Simulation summary

According to LC-ωPBE, a Ge dangling bond back-bonded to three Ge atoms near the Al$_2$O$_3$/Ge(001) interface (0.6 Å into the Ge from interface 2, the lower (001) face of Ge against Al2O3, total charge 0, reaction: among the atoms of Ge• + HCl, a step that breaks O-Al, Al-Cl, O-H and Al-Cl and forms Ge-Cl, Ge-H and Al-O) (remark: one path at one site in one model; a more direct path may be much lower; not checked against measurements) has a forward barrier of 2.83 eV and a reverse barrier of 0.74 eV. According to r²SCAN molecular dynamics, the recoil ejection of InF from the surface of fluorinated bixbyite In2O3(111), with 10.1 F per nm² (InF (bridging ligands included) given a 11.77 eV kick normal to and out of the surface, 2 In-O, 3 In-F and 1 F-In bonds to the surface, In lying 1.32 Å below the top atom, 1.78 nm² lateral cell, 0 K, one MD run, desorbing fragment = kicked atoms with retained ligands, minus any that broke loose) has a magnetic moment within the departing fragment's atomic spheres (at 120.39 fs) of 0.00 μB, a magnetic moment within the departing fragment's atomic spheres (at 155.01 fs) of 0.00 μB and a magnetic moment within the departing fragment's atomic spheres (at 189.98 fs) of 0.00 μB. According to r2SCAN meta-GGA, a Zn atom (neighbours O at 1.97, 2.00 and 2.08 Å; H at 1.66 Å; nearest metal Zn at 3.00 Å; 1.66 Å from the defect) at an O vacancy holding one H (charge -1; as H on metal; the missing O was bonded to 1 In, 1 Ga and 2 Zn; nearest metals Ga at 1.5 Å, Zn at 1.9 Å, In at 2.0 Å, Zn at 2.7 Å and Zn at 2.8 Å) in amorphous phase of In-Ga-Zn-O with 5:1:6 cation stoichiometry (remark: such values missed their lab check; a learned potential made the glass; it may ionize in a larger cell; metals trap two of the electrons, and in HSE06 such forms are almost never as stable as charge +1) has a quadrupole coupling C_Q of ⁶⁷Zn of 7.0 MHz and a field-gradient asymmetry η of 0.10. According to HSE06 hybrid DFT, an aluminum atom occupying a gallium lattice site next to a calcium atom occupying a gallium lattice site (AlGa–CaGa) in gallium nitride (charge +1, spin 1, about C1 symmetry, nucleus: Ca with 4 N at 2.19 to 2.27 Å, part of the defect, 2.27 Å from the atom with the most spin) (remark: the isotropic part lacks core polarization) has a principal ⁴³Ca hyperfine value (smallest in size) of -11.3 MHz, a principal ⁴³Ca hyperfine value (middle in size) of -17.7 MHz and a principal ⁴³Ca hyperfine value (largest in size) of -22.7 MHz. At the HSE06-D3(BJ)//r²SCAN+rVV10 level, the etch step (*Si)2SiCl2 → the surface without it + SiCl2(g) (SiCl2 leaving; once the site has reacted with 1 Cl2) on Si(111) capped by a monolayer of Cl, one on each topmost Si (1.15 nm² slab cell) (remark: r2SCAN+rVV10 missed its lab check on desorption; an adsorbed atom starts beneath the surface; includes the strain of a crowded layer; other bonds change too) shows a desorption energy of the gaseous product of 0.20 eV. At the r²SCAN+rVV10 level, a short-circuited W(110)/Hf$_{0.5}$Zr$_{0.5}$O$_2$(001)/W(110) capacitor with a polar Pca2_1 film (8 cation layers thick, ordered alloy, bcc W strained to match the film, abrupt interfaces, single domain, polarization relative to cubic fluorite, 1/2 extra N per outermost cation at the top interface, P pointing toward that interface) (remark: not checked against measurements) shows an out-of-plane electric field in the film (negative if it opposes the polarization) of 2.3 MV/cm. According to r²SCAN with a full core hole, an O atom (of a hydroxyl; neighbours In at 2.21 Å (which has 6 O), In at 2.25 Å (6 O), In at 2.30 Å (6 O); H at 1.018 Å; 1.02 Å from the defect) at interstitial H (charge +1; as a hydroxyl; nearest metals In at 2.5 Å, In at 2.6 Å, In at 2.6 Å, In at 2.7 Å and Ga at 2.8 Å) in amorphous phase of In-Ga-Zn-O with 4:1:1 cation stoichiometry (spectrum broadened by 1 eV, photon energies calibrated using the experimental ZnO peak) (remark: such values missed their lab check; a learned potential made the glass) has an onset of the O K-edge absorption (where the cross-section reaches 0.25 Mb) of 533.11 eV, a centroid of the O K-edge absorption (over 528 to 548 eV) of 539.09 eV, a peak energy of the O K-edge absorption (1st of 2 peaks) of 534.8 eV and a peak energy of the O K-edge absorption (2nd of 2 peaks) of 539.3 eV. At the RPBE on rescaled rev-vdW-DF2 geometries level, subsurface N_i in NiSi$_2$(111) (Si termination) (most favorable subsurface site in the 2.58–5.16 Å depth range for the most weakly adsorbed atom at a coverage of 5.9 N atoms per nm² (3 per supercell), the rest left on the surface) (remark: the same calculation in rev-vdW-DF2 missed its lab check on pure metals; the layer reconstructs the surface, and other reconstructions may be lower; a whole plane shifted sideways, so it may depend on the slab's size) shows an energy relative to N on the surface of 1.34 eV. According to rev-vdW-DF2 in Quantum ESPRESSO on VASP's geometries, a bilayer of boron phosphide on WSSe (S-W-Se from the bottom) midway between AbA Ba and AbA Cb stacking (stacking written from the bottom layer up, anion sites capitalized, lattice mismatch fully accommodated by strain) (remark: not checked against measurements; sensitive to the choice of valence shells) has an energy relative to AbA Ba stacking of -3.60 meV per unit cell. At the r²SCAN+rVV10 level, a substrate-free ZrO$_2$ film 6 cation layers thick, cut parallel to the (101) plane of the tetragonal P42/nmc crystal (indexed on a 3.6 × 3.6 × 5.2 Å cell, with 2 H2O taken up on each face, doped with 1 Si for Zr per 45 Å² cell, dopants in the outermost cation layer) (remark: not checked against measurements) shows a solution energy (taking up α-cristobalite and giving off monoclinic ZrO2) of 0.348 eV per Si. According to r²SCAN on r²SCAN+rVV10 geometries, a surface O atom (bonded to H and Ga, and to W of the adsorbate; donating an H bond to O; 1.4 Å below the adsorbate-free surface's top heavy atom) beside the adsorbed product of the step O-W(NtBu)2(NMe2)* + H2O → O-W(NtBu)2(OH)* + HNMe2 (earlier: W(NtBu)2(NMe2)2 binds at O-H and loses NMe2 as HNMe2) on a-InGaZnO$_4$ with OH coverage of 6.9 nm⁻² (coverage = 0.86/nm2) (remark: one small patch, and a learned potential made the glass; the surface is metastable, as it has a lower form; the product may have lower forms) has a Bader charge of O (ground state) of -1.31 e and a Bader charge of O (with the core hole, counting its charge) of -0.85 e. According to harmonic transition-state theory on RPBE//rev-vdW-DF2, MoI$_4$(ads) → MoI$_3$(ads) + I(ads) on Si-terminated Mo$_3$Si(110), N(CH$_3$)$_2$-precovered at 3.7 nm⁻² (slab cell with a surface area of 1.35 nm²) (remark: the barrier may be too high, as the path starts above the reactants' lowest state; the layer rearranges into a higher form than its reference, and a lower one may exist; the search may have missed a lower arrangement of the layer; any barrier to entering the layer is left out; may be too fast, as any rise to the separated fragments isn't counted) has a log10 of the reaction probability per collision from the gas (300 °C, if the layer doesn't block it) of -33.1. At the rev-vdW-DF2//r²SCAN+rVV10 level, the etch step (*NH)2(*O)Si(OH) + HF(g) + H2O(g) → (*NH)2SiF(OH) + *OH + H2O(g) (HF breaking the Si-O back bond, with H2O as the proton's relay) on a-Si$_2$N$_2$O with coverages of 1.7 nm⁻² for NH$_2$, 3.4 nm⁻² for OH and 3.4 nm⁻² for NH (at the Si atom initially bonded to two O (1.62, 1.66 Å) and two N (1.70, 1.73 Å), 1.66 Å bond cleaved, 1.18 nm² surface cell) (remark: r2SCAN+rVV10 missed its lab check on barriers; a lower path may exist; its edge-sharing tetrahedra may be unusually reactive; one patch of a glass that a learned potential made; one site of one small amorphous model; the surface is metastable, as it has a lower form) shows an activation barrier (from the adsorbed state) of 2.32 eV, a transition-state energy (relative to the separated reactants) of 0.77 eV and a reverse barrier (from the adsorbed products) of 2.09 eV. According to PBEsol (partly with r²SCAN force constants) + T-matrix, zirconium at a substitutional site (ZrGe) in germanium (neutral, Zr relaxed off-center) (remark: not checked against measurements; from a small supercell, whose images affect the defect strongly; the host's gap nearly or wholly closes in this functional) has a lowest resonant phonon-scattering frequency (sharp or broad, from the scattering phase shifts) of 1.6 THz. At the HSE06 hybrid DFT level, Al on Hf's site next to Ta on Hf's site in monoclinic HfO2 (P21/c) (charge +1, spin 1/2, about C1 symmetry, nucleus: Ta with 7 O at 1.95 to 2.24 Å, part of the defect, 4.04 Å from the atom with the most spin) (remark: a lower, rearranged state exists) shows a net spin on the atom (in its Voronoi cell) of 0.000 electrons. According to a mean-field microkinetic model on rev-vdW-DF2 (worse than guessing on published processes), thermal ALD of ZrAl$_3$ from ZrCl$_4$ first and Al(CH$_3$)$_3$ second, on an Al-terminated ZrAl$_3$(110) surface with the D023 structure (doses: 10 Pa for 2 s then 100 Pa for 10 s, with 5 s purges) (remark: this model missed its lab check; saturation is unsure, as dense layers rebuild the surface; no growth of ZrAl3, with solid C favoured; that may be false, as this functional puts deposition too far uphill) has a net Al growth per cycle (300 °C) of 0.00 atoms/nm² and a net Zr growth per cycle (300 °C) of 0.00 atoms/nm². At the r²SCAN ΔSCF on HSE06 geometries level, an O atom (bonded to 2 Si at 1.60 Å with an angle of 153°; 2.3 Å from the defect's centre; 1.9 Å into the amorphous SiO2 from the SiO2/HfO2 interface nearest the channel's lower face) at interstitial H (charge -1; 0.6 Å into the amorphous SiO2 from the SiO2/HfO2 interface nearest the channel's lower face) in a stack of HfO$_2$/SiO$_2$ (IL)/Si(110) (remark: atoms' shifts narrowly missed their lab check; one small model of the interface) shows a core-level O 1s binding-energy shift (relative to the same atom without the defect) of -0.74 eV. At the transition-state theory with Eckart tunneling on ωB97M-V//ωB97X-D3(BJ) level, the gas-phase ligand exchange PtH2(CH3)Cp + BH3 → PtH3Cp + BH2CH3 (remark: not checked against measurements; a lower saddle may exist; part of the path wasn't followed, so the barrier may be higher) shows a log10 of the rate constant in cm³ molecule⁻¹ s⁻¹ (100 °C, high-pressure limit) of -23.0, a log10 of the rate constant in cm³ molecule⁻¹ s⁻¹ (200 °C, high-pressure limit) of -20.9, a log10 of the rate constant in cm³ molecule⁻¹ s⁻¹ (300 °C, high-pressure limit) of -19.5 and a log10 of the rate constant in cm³ molecule⁻¹ s⁻¹ (400 °C, high-pressure limit) of -18.5. At the rev-vdW-DF2 level, atomic O adsorbed on Mo(110) precovered with 1.1 PhMe per nm² (slab cell with a surface area of 1.75 nm²) shows a shortest bond from adsorbate O to surface Mo of 2.05 Å. At the rev-vdW-DF2 level, N/NiSi(010) (Ni–Si-terminated surface) (axes b < a < c, the most weakly bound atom of an adsorbed layer of 5.2 N atoms/nm² (3 per cell), with the others left on the surface, most stable site) shows a vibrational frequency of N in the fixed host (lowest of three modes) of 353 cm⁻¹, a vibrational frequency of N in the fixed host (middle of three modes) of 459 cm⁻¹ and a vibrational frequency of N in the fixed host (highest of three modes) of 717 cm⁻¹. According to a mean-field microkinetic model on r²SCAN+rVV10//rev-vdW-DF2 (worse than guessing on published processes), Rh thermal ALD on Rh(211) with an (EtCp)Rh(cod)–NH$_3$ pulse sequence (doses: 10 Pa for 2 s then 100 Pa for 10 s, with 5 s purges, cod: 1,5-cyclooctadiene) (remark: this model missed its lab check; every site acts as a step edge in the model; the precursor already loosens a ligand as it lands; the model has no sink for the precursor's carbon, so any that stays limits growth; the slab's lower magnetic state isn't used) has a lowest temperature of the ALD window (scanned from 50 to 400 °C) of 400 °C. At the r2SCAN meta-GGA level, vacancy-assisted ruthenium migration in silver (Fm$\bar{3}$m, No. 225) (substituting for Ag, as a complex with a vacant Ag site) (remark: not checked against measurements) shows a migration barrier (in all three dimensions) of 1.08 eV, a top of the highest hop in which the guest moves (above the lowest guest-vacancy pair) of 1.08 eV and a solute-vacancy binding energy (positive if they attract) of 0.01 eV. At the r2SCAN meta-GGA level, interstitial H near the interface of Al2O3 on Si(001) (0.8 Å into the Si from interface 1, the upper (001) face of Si against Al2O3, bonded to 1 O at charge +1, bonded to 1 Si at charge -1, Fermi level at the VBM of Si, against H2 molecules) (remark: one site in one model; not checked against measurements) shows a formation energy (charge 0) of 1.36 eV. According to HSE06 ΔSCF on r²SCAN+rVV10 geometries, a Si atom (bonded to N and 3 C) of intact adsorbed SiMe3(NMe2) on bare In0.5Ga0.5As(110) (coverage 0.69 per nm²) (remark: not checked against measurements; the alloy is an ordered stand-in) has a core-level Si 2p3/2 binding-energy shift (relative to Si bonded to N and 3 C in gaseous SiMe3(NMe2)) of 0.20 eV.